Simulation summary

Formula  Symmetry  Case  Theory  Remark  Result  experiment
Mn4Fe8CoNi3  I4mm  -  PBEsol  -  formation energy 0.08 eV atom⁻¹  -
Mo2 Re1 S8 Ta1  Pmm2  neutral Re self-interstitial, calculated in a cell of 24 atoms  r²SCAN+rVV10  -  maximum host-atom displacement 0.196 Å  -
pyrite-type CdSe2  Pa-3  (001) surface, 10.1 Å film  PBE0@PBE  -  calculated min. direct gap 2.311 eV  -
TiSi  -  (100) film, about 10 Å thick, with Cu for the outermost Si  WC  -  net magnetic moment μ 0.13 μB/atom  -
Al1 As4 Ga3  Pm-3m  -  PBEsol  doubtful  electronic density of states near the Fermi level (within about 0.4 eV) 0.495 states/eV per atom  -
cubic ReO3  Pm-3m  V substituting for Re, 1 in 8  PET-MAD-S 1.6 (machine-learned potential)  -  substitutional energy -1.65 eV  -
CdI2-type germanium diiodide  P-3m1  ultrathin sheet, 1 ML  r²SCAN+rVV10  -  cleaving energy 0.21 J/m^2  -
Co1 Ni1 Si2 V2  P-4m2  -  PBE  -  lattice parameter along the a axis 3.851 Å; lattice parameter c 5.451 Å  -
Hf3 O8 Sn1  P3m1  neutral antisite Sn on the Hf sublattice (site 3 of 3), 36-atom host supercell, chemical potentials taken from the elemental phases  PBE  doubtful: it includes the strain energy of another functional's geometry  E_form 7.14 eV  -
Al2 As1 Ga3 P4  Imm2  neutral antisite Al on the P sublattice (next to 3 Al and 1 Ga), 30-atom host supercell, chemical potentials taken from the elemental phases  optB88-vdW  doubtful: it includes the strain energy of another functional's geometry  E_form 3.85 eV  -
AgCuS (silver copper sulfide)  Pnma  (010) surface plane, t_film = 4.0 Å  r2SCAN  -  surface energy σ 0.31 J/m^2  -
Hg4STe3  Pmm2  neutral Te-on-S antisite, 32-atom cell  PBEsol  -  calculated energy of the lowest unoccupied state relative to the highest occupied state 0.000 eV  -
In1 Sc1 Se3  P3m1  -  LDA  -  CBM effective mass 0.16 mₑ  -
TiMo2RuN2  Imm2  (100) surface, 6.3 Å film  PBEsol  -  surface energy σ 2.02 J/m^2  -
Al3 Co1 Ni2(100) slab  Cmmm  t_film = 8.1 Å  PBEsol  -  electronic density of states near the Fermi level (within about 0.2 eV) 0.442 states/eV per atom  -
W (tungsten)  Im-3m  (111) surface plane, t_film = 6.4 Å  revPBE  doubtful: it includes the strain energy of another functional's geometry  surface energy σ 3.56 J/m^2  W (Im-3m): mean surface energy 2.8 J/m² (solid-vapor surface)
C3 Ga4  R-3m  neutral C self-interstitial, Ga-rich environment, 28 atoms per supercell  PBE+D3  doubtful: it includes the strain energy of another functional's geometry  E_form 2.83 eV  -
FeAl2F9  P-3m1  Sn substituting for Al, 16.7% Sn  PBE  -  net magnetic moment of the simulation cell (spin only) 14 μ_B; maximum atom-resolved spin moment 4.018 μ_B  -
Co1 Fe2 Rh1(110) slab  P4/mmm  t_film = 8.2 Å  PBE  -  electronic density of states near the Fermi level (within about 0.2 eV) 0.739 states/eV per atom; spin polarization around the Fermi energy -55.98 %; maximum atom-resolved spin moment 3.022 μ_B  -
hexagonal InGaO3(10-10) slab  P6_3/mmc  t_film = 8.6 Å  PBEsol+D3(BJ)  doubtful: it includes the strain energy of another functional's geometry  surface energy σ 1.54 J/m^2  -
zinc-blende gallium(III) nitride  F-43m  neutral vacant N site, Ga-rich environment, 32 atoms per supercell  PBE  -  E_form 2.64 eV  -
zinc-blende aluminium phosphide  F-43m  -  PBEsol+D3  -  maximum zone-centre vibrational frequency of the computational cell 441.4 cm-1  -
Hg2 S5 Zn3  Cm  neutral antisite Hg on the Zn sublattice (site 3 of 3), calculated in a cell of 30 atoms  HSE06  -  calculated maximum gap around the Fermi energy 1.326 eV; calculated energy of the lowest unoccupied state relative to the highest occupied state 1.326 eV  -
Mg  Fm-3m  (001) surface, 11.3 Å film  PBEsol  doubtful: it includes the strain energy of another functional's geometry  surface energy σ 0.76 J/m^2  Mg (P63/mmc): mean surface energy 0.79 J/m²